## melt-quenched amorphous Ti-Ba-O (cation ratio Ti:Ba = 85:15)
r2SCAN with HSE06's shift results
remark: a learned potential made the glass
calculated optical band gap (Tauc): 4.17 eV
n(633 nm): 2.250

## melt-quenched amorphous titanium silicon hafnium aluminum oxide (Ti0.5Si0.3Hf0.13Al0.07O1.965)
r2SCAN with HSE06's shift results
remark: a learned potential made the glass
calculated optical band gap (Tauc): 4.24 eV
n(633 nm): 1.981

## melt-quenched amorphous aluminum hafnium oxide (Al0.54Hf0.46O1.73)
r2SCAN with HSE06's shift results
remark: a learned potential made the glass
calculated optical band gap (Tauc): 5.78 eV
n(633 nm): 1.905

## amorphous Hf71Al29 oxynitride with 50% N
r2SCAN with HSE06's shift results
remark: a learned potential made the glass
calculated optical band gap (Tauc): 3.53 eV
n(633 nm): 2.341

## melt-quenched amorphous LaHfON (36.2 at.% La, 4.9 at.% Hf, 48.3 at.% O and 10.6 at.% N)
r2SCAN with HSE06's shift results
remark: a learned potential made the glass
calculated optical band gap (Tauc): 3.20 eV
n(633 nm): 2.224

## melt-quenched amorphous niobium aluminum tellurium oxide (Nb0.32Al0.07Te0.61O2.125)
r2SCAN with HSE06's shift results
remark: a learned potential made the glass
calculated optical band gap (Tauc): 3.55 eV
n(633 nm): 2.172

## melt-quenched amorphous hafnium aluminum silicon oxide (Hf0.65Al0.27Si0.08O1.865)
r2SCAN with HSE06's shift results
remark: a learned potential made the glass
calculated optical band gap (Tauc): 5.61 eV
n(633 nm): 1.951

## amorphous Ge47Sb9Te29Se15
r2SCAN with HSE06's shift results
remark: a learned potential made the glass; this method failed a lab check: Tauc gap, between like materials
calculated optical band gap (Tauc): 0.438 eV

## amorphous Ge35As5Se60
r2SCAN with HSE06's shift results
remark: a learned potential made the glass; this method failed a lab check: Tauc gap, between like materials
calculated optical band gap (Tauc): 1.45 eV

## melt-quenched amorphous Zr-Hf-Si-O (cation ratio Zr:Hf:Si = 42:35:23)
r2SCAN with HSE06's shift results
remark: a learned potential made the glass
calculated optical band gap (Tauc): 5.37 eV
n(633 nm): 1.995

## amorphous Sn79Al13Ge8 oxide
r2SCAN with HSE06's shift results
remark: a learned potential made the glass
calculated optical band gap (Tauc): 2.49 eV
n(633 nm): 2.023

## melt-quenched amorphous Se-S-As (36 at.% S and 24 at.% As, balance Se)
r2SCAN with HSE06's shift results
remark: a learned potential made the glass; this method failed a lab check: Tauc gap, between like materials
calculated optical band gap (Tauc): 1.83 eV

## melt-quenched amorphous silicon magnesium zirconium oxide (Si0.65Mg0.28Zr0.07O1.72)
r2SCAN with HSE06's shift results
remark: a learned potential made the glass
calculated optical band gap (Tauc): 5.63 eV
n(633 nm): 1.584

## amorphous Si30Te55Se15
r2SCAN with HSE06's shift results
remark: a learned potential made the glass; this method failed a lab check: Tauc gap, between like materials
calculated optical band gap (Tauc): 1.21 eV

## melt-quenched amorphous Hf-Ti-Al-O (cation ratio Hf:Ti:Al = 86:9:5)
r2SCAN with HSE06's shift results
remark: a learned potential made the glass
calculated optical band gap (Tauc): 4.39 eV
n(633 nm): 2.118

## melt-quenched amorphous SiON (37.5 at.% Si, 37.5 at.% O and 25 at.% N)
r2SCAN with HSE06's shift results
remark: a learned potential made the glass
calculated optical band gap (Tauc): 5.34 eV
n(633 nm): 1.724

## melt-quenched amorphous BSiON (20.6 at.% B, 20.6 at.% Si, 32.4 at.% O and 26.5 at.% N)
r2SCAN with HSE06's shift results
remark: a learned potential made the glass
calculated optical band gap (Tauc): 5.19 eV
n(633 nm): 1.675

## amorphous Hf55Si25Al20 oxynitride with 28% N
r2SCAN with HSE06's shift results
remark: a learned potential made the glass
calculated optical band gap (Tauc): 4.11 eV
n(633 nm): 2.099

## melt-quenched amorphous tin zinc tungsten oxide (Sn0.57Zn0.35W0.08O1.73)
r2SCAN with HSE06's shift results
remark: a learned potential made the glass
calculated optical band gap (Tauc): 2.83 eV
n(633 nm): 2.064

## melt-quenched amorphous hafnium aluminum tantalum oxide (Hf0.43Al0.31Ta0.26O1.975)
r2SCAN with HSE06's shift results
remark: a learned potential made the glass
calculated optical band gap (Tauc): 4.92 eV
n(633 nm): 1.994

## melt-quenched amorphous hafnium tantalum titanium lanthanum oxide (Hf0.27Ta0.27Ti0.24La0.22O2.025)
r2SCAN with HSE06's shift results
remark: a learned potential made the glass
calculated optical band gap (Tauc): 4.49 eV
n(633 nm): 2.142

## melt-quenched amorphous silicon sodium boron oxide (Si0.6Na0.33B0.07O1.47)
r2SCAN with HSE06's shift results
remark: a learned potential made the glass
calculated optical band gap (Tauc): 5.93 eV
n(633 nm): 1.491

## melt-quenched amorphous tantalum germanium titanium oxide (Ta0.74Ge0.17Ti0.09O2.37)
r2SCAN with HSE06's shift results
remark: a learned potential made the glass
calculated optical band gap (Tauc): 4.65 eV
n(633 nm): 2.055

## melt-quenched amorphous aluminum strontium hafnium silicon oxide (Al0.64Sr0.22Hf0.07Si0.07O1.46)
r2SCAN with HSE06's shift results
remark: a learned potential made the glass
calculated optical band gap (Tauc): 5.75 eV
n(633 nm): 1.691